DFT results

Formula  System  Theory  Remark  Result
hydroxylated hexagonal La2O3(0001), with 10.0 OH per nm²  reaction O-H* + Si2Cl6 → O-Si(SiCl3)Cl2* + HCl (first ligand exchange; SiCl3 = trichlorosilyl), 1.20 nm² cell  ωB97M-V//r²SCAN+rVV10  not checked against measurements  precursor-state adsorption energy before reaction (negative = bound) -2.68 eV; ΔE_rxn from the separated reactants to the separated products -1.56 eV; reaction energy for the lowest-energy site found, between separated reactants and separated products -2.24 eV
β-Si3N4(0001) with 6.0 OH and 6.0 NH per nm²  reaction O-H* + ZnEt2 → O-ZnEt* + C2H6 (first ligand exchange), 1.50 nm² cell  r²SCAN+rVV10  not checked against measurements  precursor-state adsorption energy before reaction (negative = bound) -0.63 eV; ΔE_rxn from the separated reactants to the separated products -1.32 eV; reaction energy for the lowest-energy site found, between separated reactants and separated products -1.39 eV; E(adsorbed products) − E(separated reactants), before desorption -1.63 eV; desorption energy E_des (gaseous product) 0.30 eV
α-cristobalite SiO2(101) with single silanols (one OH per surface Si) at 4.9 per nm²  reaction O-SbCl2* + H2S → O-SbCl(SH)* + HCl (co-reactant's ligand exchange; following O-H* + SbCl3 → O-SbCl2* + HCl; the grafted Sb is bonded to one O of the surface), 1.63 nm² cell  ωB97M-V//r²SCAN+rVV10  not checked against measurements  precursor-state adsorption energy before reaction (negative = bound) -0.44 eV; ΔE_rxn from the separated reactants to the separated products 0.34 eV; reaction energy for the lowest-energy site found, between separated reactants and separated products 0.27 eV; E(adsorbed products) − E(separated reactants), before desorption 0.22 eV; desorption energy E_des (gaseous product) 0.13 eV
clean germanium (111) surface with a 2×2 array of adatoms  reaction SbCl3(g) → SbCl2* + Cl* (dissociative adsorption; SbCl2 goes to the Ge rest atom and Cl to the Ge adatom) at an adatom and the nearest rest atom (bare Ge and bare Ge), 1.66 nm² cell  RPBE//r²SCAN+rVV10  not checked against measurements  precursor-state adsorption energy before reaction (negative = bound) 0.04 eV; reaction energy relative to the separated reactants -0.65 eV
Si(100)(2×1) with two H atoms per dimer (one on each Si)  etch step (*Si)2SiBr2 + Br2(g) → (*Si)SiBr3 + *SiBr (Br2 breaking the Si-Si back bond; once the site has reacted with 1 HBr), 1.18 nm² cell  r²SCAN+rVV10  not checked against measurements  adsorption energy of the pre-reaction complex (negative if exothermic) -0.39 eV; reaction energy from separated reactants to product -1.12 eV; ΔE_rxn (separated reactants → product, best site found) -1.39 eV
bare bixbyite Sc2O3(111)  ligand transfer O* + CCl4 → O-CCl3* + Cl*, which hands Cl to a top Sc atom (originally bonded to 5 O), 1.67 nm² cell  HSE06-D3(BJ)//r²SCAN+rVV10  not checked against measurements  adsorption energy of the unreacted molecule (negative = exothermic) -1.00 eV
H-terminated 4H-SiC(000-1), one H per top C atom  etch step (*Si)3CH + F(g) → (*Si)3C• + HF(g) (F• taking H), 0.98 nm² cell  HSE06-D3(BJ)//r²SCAN+rVV10  not checked against measurements; its electronic state is in doubt; on the hexagonally stacked one of this polytype's two terraces; the gas has taken charge in one state, which semilocal DFT tends to put too low  adsorption energy of the unreacted molecule (negative = exothermic) -0.97 eV
TiN(100) surface without adsorbates  reaction CoCp2 → Co(C5H5)* + C5H5* (dissociative adsorption), 1.16 nm² cell  rev-vdW-DF2//r²SCAN+rVV10  not checked against measurements; its electronic state is in doubt  precursor-state adsorption energy before reaction (negative = bound) -0.79 eV; reaction energy relative to the separated reactants -1.82 eV
amorphous HfO2 with 6.7 F/nm²  etch step *HfF4 + HF(g) → *HfF4-F + H (on 1 O), where F is shared with Hf (HF splitting its H-F bond), at a site where one Hf atom starts bonded to O at 1.96, O at 2.03, O at 2.03, F at 2.16, F at 2.18, F at 2.25, F at 2.43 Å, 1.19 nm² cell  ωB97M-V//r²SCAN+rVV10  not checked against measurements; one patch of a glass that a learned potential made; one site of one small amorphous model; the surface is metastable, as it has a lower form  adsorption energy of the unreacted molecule (negative = exothermic) -1.03 eV
LiF surface with (100) orientation  ligand transfer F* + AlCl(CH3)2 → Cl* + AlF(CH3)2, which hands Cl to a top Li atom (originally bonded to 5 F), 1.18 nm² cell  r²SCAN+rVV10  not checked against measurements  adsorption energy of the unreacted molecule (negative = exothermic) -1.44 eV; ΔE_rxn (separated reactants → separated products) 0.08 eV
amorphous HfF4 model  ligand transfer F* + B(CH3)3 → CH3* + BF(CH3)2, which hands CH3 to a top Hf atom (originally bonded to 6 F), 1.39 nm² cell  RPBE//r²SCAN+rVV10  not checked against measurements; one site of one small amorphous model  adsorption energy of the unreacted molecule (negative = exothermic) 0.13 eV; ΔE_rxn (separated reactants → separated products) 0.85 eV; energy of the adsorbed products relative to the separated reactants, before desorption 1.22 eV; desorption energy of the product molecule -0.37 eV
hydroxylated anatase TiO2(001), with 4.7 terminal OH per nm²  reaction O-H* + AlMe2(OiPr) → O-AlMe(OiPr)* + CH4 (first ligand exchange), 1.28 nm² cell  rev-vdW-DF2//r²SCAN+rVV10  not checked against measurements  precursor-state adsorption energy before reaction (negative = bound) -1.86 eV; ΔE_rxn from the separated reactants to the separated products -2.64 eV; reaction energy for the lowest-energy site found, between separated reactants and separated products -3.30 eV; E(adsorbed products) − E(separated reactants), before desorption -2.79 eV; desorption energy E_des (gaseous product) 0.15 eV
fluorinated α-Al2O3(0001), with 10.2 F per nm²  ligand transfer F* + SiCl(CH3)3 → Cl* + SiF(CH3)3, which hands Cl to a top Al atom (originally bonded to 2 O and 2 F), 1.37 nm² cell  HSE06-D3(BJ)//r²SCAN+rVV10  not checked against measurements; the starting site has a lower form  adsorption energy of the unreacted molecule (negative = exothermic) -0.86 eV; ΔE_rxn (separated reactants → separated products) -0.22 eV; energy of the adsorbed products relative to the separated reactants, before desorption -1.10 eV; desorption energy of the product molecule 0.88 eV
(100)-oriented MgO with a clean surface  ligand transfer O* + MoF6 → O-MoF5* + F*, which hands F to a top Mg atom (originally bonded to 5 O), 1.41 nm² cell  r²SCAN+rVV10  not checked against measurements  adsorption energy of the unreacted molecule (negative = exothermic) -2.39 eV
GaF3(01-12) with one added GaF3 unit  ligand transfer F* + Hhfac → hfac* + HF, which hands hfac to the added Ga atom (originally bonded to 6 F), 2.01 nm² cell  HSE06-D3(BJ)//r²SCAN+rVV10  not checked against measurements  adsorption energy of the unreacted molecule (negative = exothermic) -0.68 eV; ΔE (separated reactants → separated products, most stable surface structure found) -0.49 eV
clean GaN(11-20)  reaction PH3(g) → PH2* + H* (dissociative adsorption; PH2 goes to the Ga atom and H to the N atom) at two bonded surface atoms (bare Ga and bare N), 1.14 nm² cell  rev-vdW-DF2//r²SCAN+rVV10  not checked against measurements  energy of adsorption of the unreacted species (exothermic taken as negative) -0.91 eV; reaction energy relative to the separated reactants -1.49 eV